Computed values

Sn2CdTeS2 (Cmcm) by DFT-LDA (remark: doubtful: the cell and its end members may not have kept one structure) → energy of mixing from Sn2CdS3 and Sn2CdTe3 in the I4/mmm structure 75.99 meV/atom
Sn4Cd2Te3S3 (Amm2) by OFR2 (remark: doubtful: it includes the strain energy of another functional's geometry) → energy of mixing from Sn2CdS3 and Sn2CdTe3 in the I4/mmm structure 61.47 meV/atom